Calculations on Clᵢ diffusion in ScAl (Pm3̄m, No. 221) (in 1 bar HCl + 1 bar H₂, dilute limit assumed, compound phases excluded) with r2SCAN+rVV10 + harmonic transition-state theory on rescaled r2SCAN geometries and vibrations (remark: not checked against measurements) yield a log10 of the permeability in atoms/(m s) (100 °C) of -24.5, a log10 of the permeability in atoms/(m s) (400 °C) of -5.8 and a log10 of the permeability in atoms/(m s) (800 °C) of 3.0.

With RPBE + harmonic transition-state theory on rescaled r2SCAN geometries and vibrations, we obtain for Oᵢ diffusion in niobium trialuminide (I4/mmm, No. 139) ((001) in-plane, fastest direction overall, O₂ gas at 1 bar, extrapolated from infinite dilution assuming no compound forms) (remark: not checked against measurements; beyond the dilute limit, so only a formal value) a log10 of the permeability in atoms/(m s) (100 °C) of 25.2, a log10 of the permeability in atoms/(m s) (400 °C) of 21.9 and a log10 of the permeability in atoms/(m s) (800 °C) of 20.4.

Calculations on Hᵢ diffusion in titanium aluminide (P4/mmm, No. 123) (tunnelling ignored, direction of most rapid transport, along the (001) planes, exposed to 1 bar of H₂ gas, dilute limit assumed, formation of compounds disregarded) with r2SCAN+rVV10 + harmonic transition-state theory on rescaled r2SCAN geometries and vibrations (remark: not checked against measurements; run without spin, though r2SCAN would give the crystal moments) yield a log10 of the permeability in atoms/(m s) (400 °C) of 15.9 and a log10 of the permeability in atoms/(m s) (800 °C) of 17.1.

With PBEsol + harmonic transition-state theory on rescaled r2SCAN geometries and vibrations, we obtain for Oᵢ diffusion in scandium trialuminide (Pm3̄m, No. 221) (in 1 bar H₂O + 1 bar H₂, dilute limit assumed, compound phases excluded) (remark: not checked against measurements; beyond the dilute limit, so only a formal value) a log10 of the permeability in atoms/(m s) (100 °C) of 20.5, a log10 of the permeability in atoms/(m s) (400 °C) of 20.4 and a log10 of the permeability in atoms/(m s) (800 °C) of 20.5.